First-principles data

1. MoZn12 (Im-3): PET-OMat-S (machine-learned potential) bulk modulus 79 GPa